First-principles data

Formula; Space group; Method; Maximum zone-centre phonon frequency ω_max of the modelled cell [1/cm]; Energy of mixing ΔE_mix (reference states: Zn4SSeTe2 and Hg4SSeTe2, both in space group P-4m2) [meV atom⁻¹]
orthorhombic ZnHg3SSeTe2; Fmm2; PET-OMat-S (machine-learned potential); 261.7; 3.410